Relaxed structures from a DFT study of these cases:
- tetrakis(dimethylamido)zirconium adsorbed on a disordered RuO2 layer on Ru(0001), with 3.8 OH per nm² (a model of ruthenium's native oxide)
- the reaction O-H* + Zr(NMe2)4 → O-Zr(NMe2)3* + HNMe2 (Zr(NMe2)4 = tetrakis(dimethylamido)zirconium) on a disordered RuO2 layer on Ru(0001), with 3.8 OH per nm² (a model of ruthenium's native oxide)
- the reaction Zr(NMe2)4 → C8H23N4Zr* + H* (by C-H scission; Zr(NMe2)4 = tetrakis(dimethylamido)zirconium) on a disordered RuO2 layer on Ru(0001), with 3.8 OH per nm² (a model of ruthenium's native oxide)

They can include metastable forms and reference structures, such as a clean host or a free molecule. Learned potentials proposed many of the starting structures, and made any amorphous part.

A slab (C8H30N4O35Ru91Zr, net moment 5.9 μB), relaxed in r2SCAN+rVV10 with the first 25 atoms held:
169
Lattice="13.485 0 0 -6.7425 11.6784 0 0 0 32.5" pbc="T T F"
Ru 1.348 0.779 6
Ru 4.045 0.779 6
Ru 6.742 0.779 6
Ru 9.44 0.779 6
Ru 12.136 0.779 6
Ru 0 3.114 6
Ru 2.697 3.114 6
Ru 5.394 3.114 6
Ru 8.091 3.114 6
Ru 10.788 3.114 6
Ru -1.348 5.45 6
Ru 1.348 5.45 6
Ru 4.045 5.45 6
Ru 6.742 5.45 6
Ru 9.44 5.45 6
Ru -2.697 7.786 6
Ru 0 7.786 6
Ru 2.697 7.786 6
Ru 5.394 7.786 6
Ru 8.091 7.786 6
Ru -4.045 10.121 6
Ru -1.348 10.121 6
Ru 1.348 10.121 6
Ru 4.045 10.121 6
Ru 6.742 10.121 6
Ru 5.387 1.564 8.025
Ru 1.339 3.897 8.025
Ru 6.749 3.874 8.045
Ru 9.425 3.879 8.031
Ru -2.674 6.219 8.03
Ru -0.027 6.239 8.042
Ru 2.725 6.237 8.045
Ru 8.088 6.244 8.038
Ru -4.041 8.546 8.042
Ru -1.352 8.563 8.043
Ru 1.349 8.566 8.031
Ru 6.747 8.558 8.02
Ru -5.371 10.918 8.034
Ru -2.708 10.893 8.035
Ru 0.008 1.534 8.082
Ru 10.785 1.533 8.086
Ru 2.667 1.56 8.068
Ru 8.102 1.552 8.076
Ru -1.356 3.901 8.064
Ru 4.046 3.902 8.051
Ru 5.398 6.224 8.055
Ru 4.073 8.597 8.069
Ru -0.004 10.896 8.055
Ru 2.716 10.886 8.094
Ru 5.392 10.921 8.063
Ru 9.44 5.412 10.039
Ru 1.348 5.521 10.022
Ru 6.823 10.248 10.047
Ru 6.67 0.745 10.096
Ru 4.039 0.869 10.105
Ru 5.387 3.088 10.108
Ru 10.738 3.09 10.069
Ru -0.022 3.181 10.079
Ru 2.628 3.172 10.115
Ru 6.765 5.405 10.077
Ru 4.09 5.466 10.143
Ru -2.695 7.719 10.088
Ru 5.422 7.716 10.14
Ru -0.022 7.802 10.108
Ru 2.769 7.799 10.091
Ru 8.164 7.784 10.132
Ru 1.248 10.028 10.132
Ru -3.974 10.053 10.111
Ru -1.306 10.12 10.129
Ru 1.317 0.829 10.243
Ru 12.17 0.845 10.231
Ru 9.423 0.857 10.232
Ru 8.113 3.032 10.165
Ru -1.302 5.446 10.259
Ru 4.244 10.072 10.281
O 2.587 10.747 11.395
O -0.634 4.194 11.791
O 8.908 2.13 11.901
O 9.502 4.989 11.949
O -2.793 9.777 11.856
O 6.496 0.515 11.999
O 4.02 1.31 11.985
O 6.722 5.106 12.041
O 1.192 6.046 11.982
O 2.331 3.455 12.083
O 5.614 7.491 12.073
O 2.974 7.961 12.064
O 12.003 1.188 12.205
O 8.452 7.635 12.151
Ru 6.828 8.965 12.239
O 5.106 10.025 12.225
O 1.358 1.048 12.263
Ru 6.549 11.422 12.34
Ru -3.887 11.498 12.346
Ru 4.202 3.24 12.383
O 4.132 5.294 12.36
Ru 6.971 2.311 12.627
Ru -3.008 7.903 12.649
Ru 1.642 9.325 12.631
Ru -0.305 7.392 12.653
Ru -0.874 10.344 12.742
Ru -2.184 5.312 12.803
O -5.387 10.282 12.889
Ru 0.912 4.483 13.114
Ru 8.158 5.806 13.126
Ru 2.664 6.443 13.236
Ru 5.72 6.077 13.443
O -1.449 8.606 13.588
O 5.389 2.643 13.661
O 7.93 3.915 13.735
O 10.99 3.608 13.834
O -0.518 5.737 13.795
O -3.453 6.393 13.829
O 1.262 7.795 13.802
O 0.705 10.507 13.763
O 0.261 2.98 13.885
O -2.439 11.233 13.868
H 7.823 0.41 14.028
H 4.607 0.454 14.077
Ru 9.283 2.615 14.072
O 7.704 1.375 14.249
Ru 12.224 1.994 14.155
O 12.989 0.115 14.387
O 7.184 6.922 14.353
O 4.227 7.03 14.467
O 10.473 1.142 14.595
O 2.314 4.872 14.573
H 5.627 3.964 14.689
H 5.501 11.271 14.728
O 5.555 4.898 14.957
H 2.804 10.543 15.24
H 4.186 6.487 15.271
H 1.862 5.212 15.356
H 4.152 9.409 15.449
H 9.889 4.944 15.784
H -0.102 4.332 15.871
H 1.274 2.261 16.018
C 3.46 10.08 15.979
N 9.163 2.976 16.091
H 8.152 4.831 16.077
N -0.827 2.375 16.218
H 7.059 2.673 16.26
H -1.785 4.264 16.341
H 0.479 0.721 16.374
C 9.128 4.422 16.361
C -0.81 3.812 16.521
C 0.468 1.787 16.589
H 2.842 9.448 16.633
H 8.028 1.267 16.687
Zr 10.771 1.459 16.706
C 7.99 2.362 16.742
N 4.167 11.098 16.731
H 5.888 9.957 17.184
H 9.283 4.606 17.428
H -0.518 3.971 17.564
H 0.644 1.953 17.657
C 5.104 10.538 17.689
H 7.977 2.664 17.793
H 5.593 11.332 18.265
H 4.605 9.872 18.408
N 10.456 1.788 18.746
H 11.013 3.823 18.742
H 2.987 11.536 19.157
C 10.57 3.073 19.403
C 9.85 0.826 19.646
H 9.591 3.457 19.732
H 8.856 1.16 19.983
H 11.205 3.011 20.299
H 10.46 0.679 20.55

A slab (C8H30N4O35Ru91Zr, net moment 5.9 μB), relaxed in r2SCAN+rVV10 with the first 25 atoms held:
169
Lattice="13.485 0 0 -6.7425 11.6784 0 0 0 32.5" pbc="T T F"
Ru 1.348 0.779 6
Ru 4.045 0.779 6
Ru 6.742 0.779 6
Ru 9.44 0.779 6
Ru 12.136 0.779 6
Ru 0 3.114 6
Ru 2.697 3.114 6
Ru 5.394 3.114 6
Ru 8.091 3.114 6
Ru 10.788 3.114 6
Ru -1.348 5.45 6
Ru 1.348 5.45 6
Ru 4.045 5.45 6
Ru 6.742 5.45 6
Ru 9.44 5.45 6
Ru -2.697 7.786 6
Ru 0 7.786 6
Ru 2.697 7.786 6
Ru 5.394 7.786 6
Ru 8.091 7.786 6
Ru -4.045 10.121 6
Ru -1.348 10.121 6
Ru 1.348 10.121 6
Ru 4.045 10.121 6
Ru 6.742 10.121 6
Ru 5.387 1.564 8.025
Ru 1.338 3.897 8.025
Ru 6.748 3.875 8.045
Ru 9.425 3.879 8.031
Ru -2.674 6.218 8.03
Ru -0.027 6.24 8.041
Ru 2.725 6.238 8.045
Ru 8.088 6.244 8.038
Ru -4.042 8.546 8.042
Ru -1.352 8.563 8.042
Ru 1.349 8.566 8.031
Ru 6.746 8.558 8.02
Ru -5.37 10.918 8.034
Ru -2.708 10.893 8.035
Ru 0.007 1.535 8.082
Ru 10.785 1.532 8.087
Ru 2.668 1.561 8.068
Ru 8.102 1.552 8.076
Ru -1.356 3.901 8.064
Ru 4.046 3.902 8.051
Ru 5.398 6.224 8.054
Ru 4.073 8.597 8.069
Ru -0.004 10.896 8.054
Ru 2.717 10.886 8.094
Ru 5.392 10.921 8.064
Ru 9.439 5.412 10.039
Ru 1.348 5.521 10.022
Ru 6.824 10.25 10.049
Ru 6.67 0.745 10.096
Ru 4.039 0.869 10.104
Ru 5.384 3.088 10.108
Ru 10.738 3.09 10.069
Ru -0.022 3.18 10.08
Ru 2.629 3.173 10.116
Ru 6.765 5.405 10.077
Ru 4.089 5.465 10.142
Ru -2.696 7.718 10.088
Ru 5.42 7.714 10.141
Ru -0.023 7.803 10.107
Ru 2.769 7.799 10.091
Ru 8.163 7.783 10.131
Ru 1.248 10.029 10.131
Ru -3.971 10.052 10.113
Ru -1.305 10.122 10.126
Ru 1.319 0.829 10.235
Ru 12.173 0.846 10.234
Ru 9.423 0.856 10.232
Ru 8.114 3.033 10.164
Ru -1.301 5.447 10.26
Ru 4.245 10.072 10.282
O 2.586 10.747 11.395
O -0.634 4.194 11.792
O 8.904 2.13 11.901
O 9.5 4.986 11.949
O -2.803 9.774 11.86
O 6.493 0.513 11.999
O 4.017 1.307 11.985
O 6.72 5.1 12.041
O 1.19 6.047 11.979
O 2.329 3.453 12.083
O 5.61 7.486 12.073
O 2.972 7.961 12.065
O 12.004 1.187 12.208
O 8.447 7.632 12.15
Ru 6.823 8.962 12.238
O 5.1 10.019 12.226
O 1.353 1.041 12.256
Ru 6.541 11.416 12.343
Ru -3.891 11.497 12.348
Ru 4.2 3.237 12.386
O 4.13 5.291 12.36
Ru 6.968 2.308 12.627
Ru -3.013 7.9 12.649
Ru 1.639 9.324 12.63
Ru -0.31 7.391 12.652
Ru -0.879 10.341 12.741
Ru -2.186 5.311 12.803
O -5.393 10.278 12.89
Ru 0.912 4.486 13.115
Ru 8.155 5.802 13.126
Ru 2.661 6.442 13.236
Ru 5.718 6.072 13.442
O -1.453 8.603 13.588
O 5.387 2.639 13.663
O 7.928 3.912 13.737
O 10.988 3.604 13.829
O -0.521 5.738 13.796
O -3.457 6.389 13.828
O 1.259 7.794 13.8
O 0.701 10.506 13.761
O 0.266 2.987 13.895
O -2.443 11.232 13.869
H 7.82 0.405 14.027
H 4.603 0.453 14.077
Ru 9.282 2.612 14.069
O 7.704 1.372 14.246
Ru 12.23 1.997 14.16
O 13.022 0.138 14.391
O 7.181 6.92 14.35
O 4.226 7.023 14.465
O 10.473 1.138 14.583
O 2.315 4.874 14.574
H 5.628 3.959 14.688
H 5.573 11.289 14.803
O 5.553 4.894 14.956
H 2.987 10.526 15.079
H 4.184 6.479 15.269
H 1.863 5.214 15.357
H 4.286 9.363 15.409
H 9.899 4.935 15.78
H -0.096 4.339 15.88
C 3.57 10.057 15.874
H 1.277 2.27 16.028
N 9.169 2.968 16.089
H 8.166 4.827 16.095
N -0.825 2.385 16.227
H 7.062 2.687 16.256
H -1.784 4.272 16.333
H 0.485 0.733 16.401
C 9.143 4.413 16.364
C -0.811 3.822 16.525
H 2.888 9.448 16.485
C 0.472 1.801 16.604
H 8.017 1.268 16.678
Zr 10.782 1.438 16.682
C 7.989 2.363 16.737
N 4.24 11.073 16.665
H 5.917 9.91 17.217
H 9.314 4.593 17.431
H -0.529 3.986 17.57
H 0.647 1.978 17.67
C 5.109 10.495 17.677
H 7.979 2.661 17.789
H 5.569 11.279 18.29
H 4.56 9.826 18.355
N 10.412 1.687 18.722
H 11.035 3.701 18.777
H 2.865 11.453 19.048
C 10.548 2.953 19.41
C 9.741 0.723 19.57
H 9.573 3.365 19.718
H 8.747 1.081 19.88
H 11.155 2.852 20.322
H 10.312 0.529 20.491

A slab (C8H30N4O35Ru91Zr, net moment 5.7 μB), relaxed in r2SCAN+rVV10 with the first 25 atoms held:
169
Lattice="13.485 0 0 -6.7425 11.6784 0 0 0 32.5" pbc="T T F"
Ru 1.348 0.779 6
Ru 4.045 0.779 6
Ru 6.742 0.779 6
Ru 9.44 0.779 6
Ru 12.136 0.779 6
Ru 0 3.114 6
Ru 2.697 3.114 6
Ru 5.394 3.114 6
Ru 8.091 3.114 6
Ru 10.788 3.114 6
Ru -1.348 5.45 6
Ru 1.348 5.45 6
Ru 4.045 5.45 6
Ru 6.742 5.45 6
Ru 9.44 5.45 6
Ru -2.697 7.786 6
Ru 0 7.786 6
Ru 2.697 7.786 6
Ru 5.394 7.786 6
Ru 8.091 7.786 6
Ru -4.045 10.121 6
Ru -1.348 10.121 6
Ru 1.348 10.121 6
Ru 4.045 10.121 6
Ru 6.742 10.121 6
Ru 5.387 1.562 8.025
Ru 1.339 3.896 8.028
Ru 6.749 3.874 8.047
Ru 9.426 3.878 8.024
Ru -2.675 6.221 8.027
Ru -0.026 6.24 8.039
Ru 2.726 6.238 8.047
Ru 8.085 6.245 8.038
Ru -4.044 8.547 8.046
Ru -1.353 8.565 8.043
Ru 1.349 8.565 8.033
Ru 6.744 8.561 8.023
Ru -5.373 10.916 8.036
Ru -2.707 10.894 8.037
Ru 0.004 1.54 8.077
Ru 10.787 1.53 8.08
Ru 2.671 1.566 8.07
Ru 8.103 1.551 8.073
Ru -1.357 3.899 8.063
Ru 4.046 3.902 8.052
Ru 5.4 6.221 8.057
Ru 4.074 8.594 8.072
Ru -0.004 10.894 8.054
Ru 2.715 10.882 8.088
Ru 5.395 10.918 8.067
Ru 9.441 5.415 10.031
Ru 1.344 5.522 10.023
Ru 6.677 0.743 10.094
Ru 4.041 0.865 10.102
Ru 5.391 3.086 10.107
Ru 10.733 3.082 10.064
Ru -0.028 3.178 10.08
Ru 2.627 3.172 10.133
Ru 6.767 5.396 10.084
Ru 4.093 5.461 10.146
Ru -2.699 7.721 10.091
Ru -0.025 7.8 10.108
Ru 2.77 7.794 10.099
Ru 8.156 7.784 10.137
Ru 1.247 10.027 10.131
Ru -3.975 10.057 10.115
Ru -1.306 10.127 10.13
Ru 6.825 10.256 10.063
Ru 1.321 0.831 10.2
Ru 12.175 0.845 10.237
Ru 9.434 0.851 10.218
Ru 8.114 3.03 10.162
Ru -1.301 5.453 10.24
Ru 5.417 7.704 10.152
Ru 4.242 10.065 10.282
O 2.587 10.742 11.39
O -0.675 4.217 11.786
O 9.014 2.131 11.865
O 9.529 5.011 11.935
O -2.815 9.803 11.858
O 6.518 0.521 11.994
O 4.011 1.293 11.986
O 1.172 6.038 11.979
O 2.295 3.433 12.088
O 6.735 5.045 12.061
O 5.617 7.458 12.083
O 2.975 7.922 12.078
O 1.312 1.022 12.222
O 11.94 1.187 12.2
O 8.419 7.629 12.159
Ru 6.795 8.964 12.244
O 5.061 9.999 12.232
Ru 4.171 3.23 12.374
O 4.129 5.273 12.365
Ru 6.481 11.423 12.363
Ru -3.923 11.503 12.359
Ru 7.052 2.317 12.595
Ru -3.033 7.937 12.641
Ru 1.658 9.31 12.629
Ru -0.312 7.419 12.661
Ru -0.867 10.352 12.74
Ru -2.175 5.385 12.781
O -5.441 10.293 12.904
Ru 0.873 4.475 13.117
Ru 8.177 5.779 13.131
Ru 2.64 6.404 13.239
Ru 5.737 6.036 13.45
O 5.461 2.667 13.579
O -1.464 8.625 13.589
O 8.059 3.834 13.705
O 0.724 10.502 13.747
O -0.513 5.769 13.796
O -3.464 6.434 13.824
O 1.257 7.788 13.804
O 0.185 2.95 13.873
O 11.011 3.817 13.93
O -2.444 11.238 13.862
H 7.914 0.4 13.96
H 4.599 0.46 14.062
Ru 9.467 2.55 14.07
O 7.816 1.369 14.168
Ru 12.028 2.073 14.17
O 13.045 0.3 14.377
O 7.196 6.871 14.369
O 4.22 6.97 14.459
O 10.411 0.929 14.614
O 2.289 4.825 14.569
H 5.646 3.919 14.673
H 5.728 11.402 14.914
O 5.582 4.849 14.96
H 3.421 10.272 15.012
H 4.178 6.429 15.264
H 1.843 5.154 15.361
H 4.835 9.294 15.44
H -0.244 4.475 15.845
H 9.813 4.926 15.764
C 4.016 9.901 15.849
H 1.154 2.442 15.955
N 9.22 2.912 16.071
H 8.093 4.696 16.081
N -0.947 2.521 16.229
H 7.122 2.538 16.157
H -1.918 4.401 16.348
C 9.097 4.352 16.349
H 0.42 0.903 16.403
H 3.39 9.222 16.447
C -0.941 3.96 16.512
H 8.116 1.153 16.59
C 0.38 1.976 16.572
N 4.512 11.011 16.645
Zr 10.8 1.354 16.69
C 8.045 2.246 16.664
H 6.289 10.063 17.294
H 9.255 4.54 17.416
H -0.63 4.129 17.549
H 0.581 2.191 17.627
H 7.987 2.526 17.72
C 5.394 10.548 17.707
H 5.724 11.382 18.336
H 4.894 9.818 18.36
N 10.372 1.518 18.717
H 10.924 3.55 18.785
H 2.918 11.245 19.004
C 10.449 2.787 19.409
C 9.729 0.516 19.538
H 9.454 3.167 19.695
H 8.709 0.819 19.824
H 11.039 2.707 20.333
H 10.284 0.341 20.472

A slab (C8H30N4O35Ru91Zr, net moment 5.8 μB), relaxed in r2SCAN+rVV10 with the first 25 atoms held:
169
Lattice="13.485 0 0 -6.7425 11.6784 0 0 0 32.5" pbc="T T F"
Ru 1.348 0.779 6
Ru 4.045 0.779 6
Ru 6.742 0.779 6
Ru 9.44 0.779 6
Ru 12.136 0.779 6
Ru 0 3.114 6
Ru 2.697 3.114 6
Ru 5.394 3.114 6
Ru 8.091 3.114 6
Ru 10.788 3.114 6
Ru -1.348 5.45 6
Ru 1.348 5.45 6
Ru 4.045 5.45 6
Ru 6.742 5.45 6
Ru 9.44 5.45 6
Ru -2.697 7.786 6
Ru 0 7.786 6
Ru 2.697 7.786 6
Ru 5.394 7.786 6
Ru 8.091 7.786 6
Ru -4.045 10.121 6
Ru -1.348 10.121 6
Ru 1.348 10.121 6
Ru 4.045 10.121 6
Ru 6.742 10.121 6
Ru 5.386 1.562 8.028
Ru 1.344 3.896 8.032
Ru 6.744 3.875 8.046
Ru 9.42 3.879 8.027
Ru -2.677 6.224 8.02
Ru -0.02 6.241 8.036
Ru 2.725 6.234 8.044
Ru 8.084 6.244 8.04
Ru -4.044 8.547 8.044
Ru -1.35 8.568 8.047
Ru 1.347 8.568 8.032
Ru 6.749 8.56 8.02
Ru -5.372 10.917 8.04
Ru -2.707 10.893 8.04
Ru 0.009 1.537 8.073
Ru 8.096 1.548 8.07
Ru 10.781 1.537 8.074
Ru 2.672 1.566 8.078
Ru -1.357 3.892 8.058
Ru 4.044 3.899 8.057
Ru 5.401 6.219 8.056
Ru 4.075 8.597 8.065
Ru -0.006 10.895 8.061
Ru 2.711 10.882 8.095
Ru 5.391 10.919 8.072
Ru 9.44 5.424 10.025
Ru 1.343 5.526 10.027
Ru 6.675 0.751 10.108
Ru 4.045 0.873 10.122
Ru 8.104 3.034 10.148
Ru 5.389 3.089 10.115
Ru 10.738 3.088 10.055
Ru -0.025 3.183 10.08
Ru 2.626 3.175 10.148
Ru 6.77 5.401 10.091
Ru 4.093 5.465 10.144
Ru -2.694 7.725 10.086
Ru 5.416 7.705 10.134
Ru -0.021 7.796 10.112
Ru 2.768 7.793 10.084
Ru 8.165 7.778 10.142
Ru 1.244 10.027 10.142
Ru -3.99 10.059 10.109
Ru -1.306 10.124 10.15
Ru 6.822 10.257 10.059
Ru 1.316 0.829 10.225
Ru 9.431 0.848 10.207
Ru 12.173 0.817 10.189
Ru -1.305 5.438 10.179
Ru 4.246 10.065 10.28
O 2.595 10.749 11.394
O -0.628 4.224 11.778
O -2.746 9.826 11.834
O 8.959 2.144 11.865
O 9.506 5.025 11.92
O 6.538 0.55 12.029
O 4.034 1.31 12.013
O 1.184 6.061 11.983
O 2.963 7.934 12.045
O 2.295 3.44 12.097
O 6.768 5.154 12.083
O 5.605 7.484 12.06
O 11.946 1.153 12.229
O 8.427 7.632 12.185
Ru 6.818 8.96 12.238
O 5.089 10.006 12.232
O 1.335 1.021 12.255
O 4.147 5.267 12.343
Ru 4.178 3.234 12.402
Ru 6.545 11.391 12.378
Ru -3.886 11.503 12.352
Ru -3.013 7.971 12.639
Ru 1.677 9.322 12.649
Ru 7.047 2.313 12.741
Ru -2.157 5.436 12.712
Ru -0.281 7.447 12.672
Ru -0.83 10.374 12.754
O -5.382 10.27 12.906
Ru 0.863 4.505 13.13
Ru 8.221 5.812 13.168
Ru 2.68 6.411 13.248
Ru 5.698 6.11 13.424
O 11.041 3.722 13.568
O -1.448 8.643 13.599
O 5.457 2.763 13.666
O 8.082 3.874 13.781
O -0.534 5.783 13.779
O -3.431 6.434 13.809
O 1.296 7.797 13.824
O 0.746 10.507 13.783
Ru 12.109 2.068 13.918
Ru 9.493 2.571 13.862
O -2.431 11.225 13.875
O 0.193 2.957 14.032
H 4.591 0.444 14.116
H 7.903 0.389 14.113
O 7.895 1.367 14.295
O 4.199 6.926 14.286
O 12.939 0.243 14.41
O 7.169 6.97 14.493
O 2.298 4.847 14.567
H 5.485 11.39 14.79
H 5.73 4.008 14.893
O 10.689 1.813 15.117
O 5.842 4.953 15.095
H 6.198 9.09 15.148
H 1.883 5.181 15.373
H -4.258 8.096 15.432
H 4.627 7.483 15.862
H 4.76 9.825 15.914
H 10.68 4.402 16.023
C 5.648 9.199 16.083
H -3.172 6.112 16.327
C -4.301 8.494 16.447
H -4.598 9.552 16.378
Zr 7.03 6.219 16.465
N 5.253 7.876 16.584
H 9.195 2.734 16.656
N 8.729 4.786 16.675
C 10.134 5.098 16.674
H 7.457 3.129 16.805
H 6.296 9.694 16.807
H 4.271 4.577 16.92
H -3.283 8.472 16.863
C 8.466 3.43 17.086
N 8.254 7.737 17.262
H 10.554 4.982 17.685
H 3.661 8.711 17.719
C 4.497 8.011 17.834
C 4.742 4.461 17.897
N 5.988 5.186 17.944
H 4.899 3.385 18.075
H 4.114 7.041 18.14
H 8.556 3.342 18.18
C 8.208 8.261 18.607
H 5.152 8.389 18.622
H 7.985 9.339 18.608
H 4.041 4.804 18.674
H -4.312 8.14 19.123
H 7.443 7.762 19.205
C 6.597 5.11 19.252
H 7.59 5.57 19.255
H 6.726 4.063 19.572
H 5.99 5.609 20.024

A slab (C8H30N4O35Ru91Zr, net moment 5.1 μB), relaxed in r2SCAN+rVV10 with the first 25 atoms held:
169
Lattice="13.485 0 0 -6.7425 11.6784 0 0 0 32.5" pbc="T T F"
Ru 1.348 0.779 6
Ru 4.045 0.779 6
Ru 6.742 0.779 6
Ru 9.44 0.779 6
Ru 12.136 0.779 6
Ru 0 3.114 6
Ru 2.697 3.114 6
Ru 5.394 3.114 6
Ru 8.091 3.114 6
Ru 10.788 3.114 6
Ru -1.348 5.45 6
Ru 1.348 5.45 6
Ru 4.045 5.45 6
Ru 6.742 5.45 6
Ru 9.44 5.45 6
Ru -2.697 7.786 6
Ru 0 7.786 6
Ru 2.697 7.786 6
Ru 5.394 7.786 6
Ru 8.091 7.786 6
Ru -4.045 10.121 6
Ru -1.348 10.121 6
Ru 1.348 10.121 6
Ru 4.045 10.121 6
Ru 6.742 10.121 6
Ru 5.386 1.564 8.025
Ru 1.339 3.898 8.025
Ru 6.749 3.875 8.046
Ru 9.424 3.879 8.032
Ru -2.673 6.218 8.031
Ru -0.028 6.24 8.042
Ru 2.724 6.237 8.045
Ru 8.088 6.244 8.038
Ru -4.041 8.545 8.041
Ru -1.352 8.563 8.042
Ru 1.349 8.566 8.031
Ru 6.747 8.557 8.019
Ru -5.37 10.918 8.034
Ru -2.709 10.893 8.035
Ru 0.009 1.533 8.083
Ru 10.784 1.533 8.087
Ru 2.667 1.56 8.067
Ru 8.102 1.552 8.077
Ru -1.357 3.902 8.064
Ru 4.046 3.902 8.051
Ru 5.398 6.224 8.054
Ru 4.072 8.598 8.068
Ru -0.004 10.897 8.054
Ru 2.716 10.887 8.095
Ru 5.391 10.921 8.062
Ru 9.438 5.412 10.04
Ru 1.347 5.521 10.023
Ru 6.822 10.247 10.045
Ru 6.669 0.746 10.097
Ru 4.039 0.87 10.106
Ru 5.384 3.088 10.109
Ru 10.738 3.091 10.069
Ru -0.022 3.18 10.078
Ru 2.627 3.172 10.113
Ru 6.763 5.406 10.077
Ru 4.088 5.466 10.143
Ru -2.695 7.718 10.088
Ru 5.421 7.717 10.138
Ru -0.022 7.804 10.108
Ru 2.769 7.799 10.09
Ru 8.164 7.783 10.13
Ru 1.248 10.029 10.131
Ru -3.972 10.051 10.111
Ru -1.306 10.121 10.126
Ru 1.316 0.828 10.249
Ru 12.169 0.844 10.227
Ru 9.422 0.858 10.234
Ru 8.114 3.033 10.166
Ru -1.3 5.448 10.266
Ru 4.244 10.074 10.281
O 2.585 10.749 11.396
O -0.635 4.186 11.791
O 8.896 2.13 11.91
O -2.796 9.768 11.858
O 6.49 0.515 11.999
O 4.019 1.312 11.986
O 9.49 4.981 11.951
O 6.711 5.108 12.039
O 1.191 6.044 11.984
O 2.329 3.46 12.08
O 5.61 7.497 12.071
O 8.452 7.635 12.149
O 2.968 7.966 12.062
O 12.013 1.19 12.202
Ru 6.831 8.965 12.238
O 5.112 10.031 12.223
O 1.365 1.05 12.269
Ru 6.56 11.422 12.336
Ru -3.883 11.495 12.343
Ru 4.197 3.244 12.384
O 4.129 5.298 12.361
Ru 6.961 2.314 12.631
Ru 1.637 9.327 12.629
Ru -0.31 7.387 12.651
Ru -3.01 7.893 12.652
Ru -0.88 10.338 12.739
Ru -2.196 5.291 12.808
O -5.38 10.28 12.891
Ru 0.909 4.48 13.114
Ru 8.147 5.805 13.124
Ru 2.663 6.451 13.237
Ru 5.713 6.084 13.442
O -1.452 8.6 13.589
O 5.378 2.65 13.666
O 7.91 3.924 13.738
O 10.982 3.581 13.828
O -0.527 5.726 13.793
O -3.46 6.381 13.829
O 1.255 7.798 13.8
O 0.699 10.508 13.763
O 0.269 2.97 13.88
O -2.438 11.232 13.869
H 7.801 0.401 14.022
H 4.608 0.453 14.074
Ru 12.24 1.98 14.142
Ru 9.253 2.612 14.076
O 7.684 1.366 14.25
O 7.18 6.929 14.348
O 12.952 0.076 14.387
O 4.226 7.046 14.466
O 10.491 1.186 14.588
O 2.311 4.878 14.571
H 5.421 11.249 14.644
H 5.618 3.974 14.691
O 5.542 4.909 14.958
H 4.185 6.506 15.272
H 1.86 5.216 15.355
H 3.869 9.51 15.443
H 2.481 10.613 15.48
H 9.837 4.942 15.804
H -0.128 4.323 15.855
H 1.264 2.265 16.035
N 9.124 2.968 16.099
H 8.096 4.813 16.07
C 3.244 10.138 16.098
N -0.839 2.36 16.201
H 0.475 0.712 16.35
H 7.027 2.622 16.276
H -1.809 4.242 16.327
C 9.071 4.413 16.37
C -0.83 3.796 16.507
C 0.453 1.774 16.585
H 8.026 1.238 16.702
Zr 10.74 1.488 16.727
C 7.966 2.334 16.756
H 2.736 9.461 16.799
N 4.028 11.136 16.795
H 5.794 9.991 17.027
H 9.207 4.6 17.439
H -0.538 3.955 17.55
C 5.076 10.571 17.623
H 0.612 1.921 17.658
H 7.95 2.637 17.807
H 5.634 11.364 18.138
H 4.67 9.907 18.4
H 10.971 3.967 18.679
N 10.526 1.905 18.765
H 3.199 11.632 19.295
C 10.62 3.212 19.384
C 10.051 0.942 19.742
H 9.648 3.549 19.778
H 9.072 1.237 20.15
H 11.319 3.203 20.233
H 10.74 0.861 20.596
